Computed values

Within transition-state theory on r2SCAN+rVV10, the reaction Si-C + H2O → Si-OH + H-C of one molecule with one Si-C bond in hydrogenated amorphous silicon carbonitride (a-SiCN:H, 39 at.% H, Si₃₆N₂₂C₂₈H₅₄ cell) (at one bond of length 1.91 Å chosen for a low saddle-point energy, nearest neighbours 1 N and 3 C for the attacked Si and 4 Si for the leaving C (at 99°, 102° and 108° relative to the bond)) (remark: not checked against measurements; the glass is a bond-switching model; other bonds change too; may be several orders of magnitude too high; the highest of 3 saddles; rough, as the saddle's unstable mode wasn't resolved; no tunnelling or back reaction) is found to have a log10 of the rate constant in s⁻¹ (once the molecule is beside the bond, 25 °C) of -6.4 and a log10 of the rate per bond in s⁻¹ (in equilibrium with the gas at 1 bar, 25 °C) of -10.7.
the gas-phase reaction Al(CH3)2I → Al(CH2)I + CH4 was studied in transition-state theory on ωB97M-V//PBE0-D3(BJ) with Lindemann falloff (remark: this method missed its lab check on main-group rates), where its log10 of the rate constant in s⁻¹ (300 °C, in 100 Pa of N2) equals -18.1.
Within r2SCAN+rVV10 + harmonic transition-state theory on rescaled rev-vdW-DF2 geometries and vibrations, outward migration of atomic hydrogen at the silicon-terminated (011) surface of IrSi (axes b < a < c, 1.3 H atoms/nm², from its most stable site 2.15 to 4.3 Å deep to that up to 2.15 Å deep, no tunneling) (remark: not checked against measurements; a whole plane shifted sideways, so it may depend on the slab's size) is found to have a log10 of the rate constant in s⁻¹ (200 °C) of 8.8, a log10 of the rate constant in s⁻¹ (300 °C) of 9.5 and a log10 of the rate constant in s⁻¹ (400 °C) of 10.0.
The reaction Si-O + H2O → Si-OH + H-O of one molecule with one Si-O bond in Na₂Si₂O₅ (amorphous) (local environment of one typical 1.58 Å bond: 4 O around the attacked Si, 1 Si and 3 Na around the departing O, with angles of 92°, 108° and 132° to the bond at the latter) was studied in transition-state theory on r2SCAN+rVV10 (remark: not checked against measurements; a learned potential made the glass; other bonds change too; the search is unsure in glasses with a metal; includes the molecule's move from another atom, where it may react more easily; the attacked bond doesn't fully break; no tunnelling or back reaction), where its log10 of the rate constant in s⁻¹ (once the molecule is beside the bond, 400 °C) equals 6.7 and its log10 of the rate constant in s⁻¹ (once the molecule is beside the bond, 900 °C) equals 9.3.